C₂₄H₂₈Ni₂ (#2) was studied in r2SCAN+rVV10, where its net magnetization equals 0.00 μ_B/atom. NbAgK₂S₄ (#70) was studied in r2SCAN+rVV10, where its K-site V_zz equals 1.42 ×10²¹ V/m², its potassium electric field gradient (EFG) asymmetry parameter equals 0.94, its magnitude of C_Q(K) equals 2.07 MHz, its frequency of the uppermost K NQR line equals 1.18 MHz, its Ag-site V_zz equals -5.73 ×10²¹ V/m² and its silver electric field gradient (EFG) asymmetry parameter equals 0.30. ZnZr₂ (#63) was studied in r²SCAN, where its average atomic basin volume of zirconium from Bader analysis equals 19.2 Å^3 and its average atomic basin volume of zinc from Bader analysis equals 21.6 Å^3. Cr₄Ta₂C₃As₃ (#15) was studied in r²SCAN, where its average Ta Bader charge equals 1.79 e, its average Cr Bader charge equals 1.15 e, its average C Bader charge equals -1.75 e and its average As Bader charge equals -0.97 e. Within r2SCAN+U, SnFeMgF₆ (#5) is found to have an absolute local spin moment on Fe including SOC of 3.42 Bohr magnetons and a net spin moment with SOC of 4.00 μB per formula unit. Ni2ZnGe (P4/mmm) was studied in r²SCAN, where its nearest-neighbour Ni–Ge distance equals 2.49 Å and its nearest-neighbour Ni–Zn distance equals 2.49 Å. Within r2SCAN+rVV10, TaSn₂S₂ (#194) is found to have a real permittivity ε′ at 633 nm of -4.4 and an optical dielectric constant (imaginary part, 633 nm) of 11. Nb₄C₂SbP (#187) was studied in r²SCAN, where its average atomic basin volume of niobium from Bader analysis equals 12.8 Å^3, its average atomic basin volume of carbon from Bader analysis equals 11.9 Å^3, its average atomic basin volume of antimony from Bader analysis equals 24.6 Å^3 and its average atomic basin volume of phosphorus from Bader analysis equals 18.8 Å^3.